{"formula": "cubic AlIr2Li", "sg": "Fm-3m, #225", "xc": "GGA-PBE", "formation energy from the elements [eV per atom]": -0.53}
{"formula": "hexagonal Ge6Mn6Sc", "sg": "P6/mmm, #191", "xc": "GGA-PBE", "mass density [g/cc]": 7.31, "cohesive energy of the solid [eV per atom]": 4.14, "electronic density of states at the Fermi level N(E_F) [per eV per atom]": 0.32}
{"formula": "BiPd2O4", "sg": "P-1", "xc": "r²SCAN", "calculated band gap E_g [eV]": 0.00}
{"formula": "monoclinic AuBr3ClRb", "sg": "P21, #4", "xc": "r2SCAN+rVV10", "magnetic moment [Bohr magnetons per atom]": 0.00}
{"formula": "orthorhombic LiMnO2Rb", "sg": "Amm2, #38", "xc": "r²SCAN", "formation energy from the elements [eV per atom]": -1.78}
{"formula": "tetragonal O5Sc2Se2Ti2", "sg": "I4/mmm, #139", "xc": "HSE", "formation energy from the elements [eV per atom]": -2.86}
{"formula": "trigonal AgDyS2", "sg": "P-3m1, #164", "xc": "vdW-DF3-opt2", "mass density [g/cc]": 6.60}
{"formula": "tetragonal CuKS3Zn2", "sg": "P42/mmc, #131", "xc": "r²SCAN", "mass density [g/cc]": 3.75, "energy above the lowest-energy combination of other phases [meV/atom]": 92, "cohesive energy of the solid [eV per atom]": 3.22}